crystal  space group  case  functional  remark  net spin within the atom's Voronoi cell [electrons]
monoclinic HfO2  P21/c  S on O's site next to a vacancy of O, charge +1, spin 1/2, on the O site with 3 Hf at a mean 2.08 Å and the O site with 3 Hf at a mean 2.08 Å, about C1 symmetry, nucleus: Hf with 6 O at 2.04 to 2.22 Å, with the most spin  DD-PBE0 on HSE06 geometries  -  0.227
4H-SiC  -  silicon-carbon pair (Si_C–C_i), 4H polytype, charge +1, spin 1/2, on the quasi-cubic site of C, about Cs symmetry, nucleus: Si with 4 C at 1.85 to 1.88 Å, 2.76 Å from the atom with the most spin, mean of 2 alike  PBEsol on HSE06 geometries  this charge is never the stable one  0.039